Simulation summary

Compound & Symmetry & System & Functional & Result \\
\hline
K2NbCl6 & P-3m1 & - & rVV10 & average DOS within approximately ±0.4 eV of the Fermi level 0.746 states/eV per atom \\
TaTi5O12 & C2/m & N substituting for O (site 2 of 5), 1 in 24 & PBEsol & average DOS within approximately ±0.4 eV of the Fermi level 0.386 states/eV per atom \\
hcp Ag & - & Li on a lattice site (Li(Ag)), 1-in-36 replacement & r2SCAN+SOC & average DOS within approximately ±0.4 eV of the Fermi level 0.267 states/eV per atom \\
TiTaN & P3m1 & Zr substituting for Ti, 25% Zr & LDA & average DOS within approximately ±0.4 eV of the Fermi level 0.363 states/eV per atom \\
orthorhombic ordered Hf0.2Zr0.4Ti0.4N & Immm, no. 71 & - & HSE06 & average DOS within approximately ±0.4 eV of the Fermi level 0.331 states/eV per atom \\
hexagonal ordered Hf0.5Ti0.5As0.5P0.5 & P-6m2, no. 187 & Si at the As position (Si(As)) (next to 6 Hf), x_Si = 25% & LDA & average DOS within approximately ±0.4 eV of the Fermi level 0.465 states/eV per atom \\
trigonal HfZrCTe & P-3m1, no. 164 & neutral antisite Te on the Hf sublattice (Te(Hf)), calculated in a cell of 32 atoms & HSE12 & average DOS within approximately ±0.4 eV of the Fermi level 0.213 states/eV per atom \\
AlB2-type NbB2 & - & - & vdW-DF3-opt2 & average DOS within approximately ±0.4 eV of the Fermi level 0.335 states/eV per atom \\
monoclinic Mg8Pt2Ni & C2/m, no. 12 & - & WC & average DOS within approximately ±0.4 eV of the Fermi level 0.384 states/eV per atom \\
ZrNiCu4 & F-43m & neutral Ni-on-Cu antisite, 24-atom cell & PBEsol & average DOS within approximately ±0.4 eV of the Fermi level 0.518 states/eV per atom \\
TaNbN2 & P-3m1 & - & WC & average DOS within approximately ±0.4 eV of the Fermi level 0.293 states/eV per atom \\
Ni4CuIn & F-43m & neutral Ni vacancy, 24-atom cell & HSE06 & average DOS within approximately ±0.4 eV of the Fermi level 0.347 states/eV per atom; spin polarisation near the Fermi level -16.73 %; total magnetic moment per cell 8.902 Bohr magnetons; highest spin moment of any atom 0.706 Bohr magnetons \\
TiNbSe & P4/nmm & - & rVV10 & average DOS within approximately ±0.4 eV of the Fermi level 0.681 states/eV per atom \\
Pd10ZnAg & C2/m & - & HSE06 & average DOS within approximately ±0.4 eV of the Fermi level 0.851 states/eV per atom; highest zone-center phonon frequency of the computed cell 218.1 cm⁻¹; energy of mixing ΔE_mix (reference states: Pd5Zn and Pd5Ag, both in space group C2/m) -4.090 meV atom⁻¹ \\
trigonal Sc3HfAl8 & P3m1, no. 156 & - & HSE06 & average DOS within approximately ±0.4 eV of the Fermi level 0.389 states/eV per atom \\
cubic Ni3Si & Pm-3m, no. 221 & Ti at the Ni position (Ti(Ni)), 1-in-24 replacement & PBEsol & average DOS within approximately ±0.4 eV of the Fermi level 0.590 states/eV per atom \\